Calculated properties

With r²SCAN+rVV10, we obtain for CsBr2Cl in P4/mmm a top vibrational frequency ν_max at q = 0 (no LO–TO correction) of 249 cm-1.
With r²SCAN+rVV10, we obtain for SbI3Cl8 in P-1 a top vibrational frequency ν_max at q = 0 (no LO–TO correction) of 358 cm-1, a frequency of the most intense Raman mode in the 150–450 cm⁻¹ range of 339 cm-1, a Raman scattering efficiency of the strongest peak in the 150–450 cm⁻¹ range of 2346.4 10⁻⁹ per cm and steradian, a total Raman scattering efficiency in the 150–450 cm⁻¹ range (excluding LO modes) of 6111.5 10⁻⁹ per cm and steradian and an area of the most intense Raman band in the 150–450 cm⁻¹ range as a percentage of the full-spectrum area of 22 %.
With r²SCAN+rVV10, we obtain for Sb2I3Cl3 in R3 a top vibrational frequency ν_max at q = 0 (no LO–TO correction) of 279 cm-1, a frequency of the most intense Raman mode in the 150–450 cm⁻¹ range of 171 cm-1, a Raman scattering efficiency of the strongest peak in the 150–450 cm⁻¹ range of 1833.1 10⁻⁹ per cm and steradian, a total Raman scattering efficiency in the 150–450 cm⁻¹ range (excluding LO modes) of 3673.8 10⁻⁹ per cm and steradian and an area of the most intense Raman band in the 150–450 cm⁻¹ range as a percentage of the full-spectrum area of 25 %.
With r²SCAN+rVV10, we obtain for NaBr2Cl in P4/mmm a top vibrational frequency ν_max at q = 0 (no LO–TO correction) of 282 cm-1, a frequency of the most intense Raman mode in the 150–450 cm⁻¹ range of 282 cm-1, a Raman scattering efficiency of the strongest peak in the 150–450 cm⁻¹ range of 13233.5 10⁻⁹ per cm and steradian, a total Raman scattering efficiency in the 150–450 cm⁻¹ range (excluding LO modes) of 13233.5 10⁻⁹ per cm and steradian and an area of the most intense Raman band in the 150–450 cm⁻¹ range as a percentage of the full-spectrum area of 99 %.
Calculations on SnCl3 in R3 with r²SCAN+rVV10 yield a top vibrational frequency ν_max at q = 0 (no LO–TO correction) of 315 cm-1, a Raman scattering efficiency of the strongest peak in the 150–450 cm⁻¹ range of 264.4 10⁻⁹ per cm and steradian, a total Raman scattering efficiency in the 150–450 cm⁻¹ range (excluding LO modes) of 752.9 10⁻⁹ per cm and steradian and a contribution of the strongest Raman mode between 150 and 450 cm⁻¹ to the total peak area above 50 cm⁻¹ (without longitudinal optical modes) of 24 %.